{"compound": "(10-10)-oriented hexagonal close-packed Ni surface", "system": "6.4 Å thin film", "method": "vdW-DF-cx", "net spin moment [μB per atom]": 0.67}